{"formula": "InCrS3", "sg": "Cmc21", "case": "sheet, 2 layers", "xc": "HSE12s", "calculated band gap Eg [eV]": 2.07}
{"formula": "tetragonal Zr5Cu2Al(100) surface", "sg": "I4/mmm, no. 139", "case": "6.4 Å thick film", "xc": "r2SCAN", "calculated band gap Eg [eV]": 0.00}
{"formula": "monoclinic PdAu2Sn2(001) surface", "sg": "C2/c, no. 15", "case": "13.1 Å thick film", "xc": "HSE06", "calculated band gap Eg [eV]": 0.00}
{"formula": "orthorhombic CaSn2Te3(010) surface", "sg": "Immm, no. 71", "case": "9.4 Å thick film", "xc": "HSE03", "calculated band gap Eg [eV]": 0.86}
{"formula": "L10 TaIr(110) surface", "case": "8.1 Å thick film", "xc": "HSE06", "calculated band gap Eg [eV]": 0.00}
{"formula": "monoclinic Li10ZnAgCu2", "sg": "C2, no. 5", "xc": "r2SCAN+D3(BJ)", "calculated band gap Eg [eV]": 0.00}
{"formula": "tetragonal LaRu2P2", "sg": "I4/mmm, no. 139", "xc": "PBEsol", "calculated band gap Eg [eV]": 0.00, "expt.": "band gap 0 eV (a metal, no gap)"}
{"formula": "tetragonal CaScSb(100) surface", "sg": "I4/mmm, no. 139", "case": "8.9 Å thick film", "xc": "LDA", "calculated band gap Eg [eV]": 0.00}
{"formula": "tetragonal Au3SnSb2(100) surface", "sg": "I4/mmm, no. 139", "case": "6.0 Å thick film", "xc": "HISS", "calculated band gap Eg [eV]": 0.00}
{"formula": "InGa3AlP5", "sg": "Imm2", "case": "(100) surface, 7.8 Å film", "xc": "HSE06", "calculated band gap Eg [eV]": 1.78}
{"formula": "VWSn", "sg": "I4/mmm", "case": "(101) surface, 6.2 Å film", "xc": "HISS", "calculated band gap Eg [eV]": 0.00}
{"formula": "tetragonal Ti5AlPb2", "sg": "I4/mcm, no. 140", "xc": "HSE06", "calculated band gap Eg [eV]": 0.00}
{"formula": "hexagonal NbSi2(0001) surface", "case": "8.8 Å thick film", "xc": "r2SCAN", "calculated band gap Eg [eV]": 0.00, "expt.": "bulk NbSi2 (P6222): band gap 0 eV (a metal, no gap)"}
{"formula": "tetragonal Fr2HgF2Cl2(001) surface", "sg": "I4/mmm, no. 139", "case": "8.0 Å thick film", "xc": "PBEsol", "calculated band gap Eg [eV]": 2.58}
{"formula": "rhombohedral LaPd3RhHg", "sg": "R3m, no. 160", "xc": "HSE06", "calculated band gap Eg [eV]": 0.00}
{"formula": "Fe3Co2Ni", "sg": "P4mm", "case": "(110) surface, 5.2 Å film", "xc": "HISS", "calculated band gap Eg [eV]": 0.00}
{"formula": "tetragonal Zr2FeRuCo8", "sg": "P-4m2, no. 115", "xc": "PBEsol", "calculated band gap Eg [eV]": 0.00}
{"formula": "monoclinic Au3InSbBi(010) surface", "sg": "P2_1/m, no. 11", "case": "6.1 Å thick film", "xc": "HSE06", "calculated band gap Eg [eV]": 0.00}
{"formula": "Mg2Au9", "sg": "C2/m", "case": "(001) surface, 18.7 Å film", "xc": "r2SCAN", "calculated band gap Eg [eV]": 0.00}
{"formula": "trigonal Ba5Sr2Au2(11-20) surface", "sg": "P-3m1, no. 164", "case": "4.5 Å thick film", "xc": "HSE06", "calculated band gap Eg [eV]": 0.00}
{"formula": "orthorhombic CaSnO3", "xc": "HSE06", "calculated band gap Eg [eV]": 4.23, "expt.": "optical gap 4.44 eV (perovskite)"}
{"formula": "rhombohedral Ag4In(10-11) surface", "sg": "R-3m, no. 166", "case": "7.7 Å thick film", "xc": "r2SCAN+SOC", "calculated band gap Eg [eV]": 0.00}
{"formula": "monoclinic In2AlGa3Te5Se", "sg": "Cm, no. 8", "xc": "LDA", "calculated band gap Eg [eV]": 0.98}
{"formula": "tetragonal TiNb(110) surface", "sg": "I4/mmm, no. 139", "case": "8.2 Å thick film", "xc": "r2SCAN", "calculated band gap Eg [eV]": 0.00}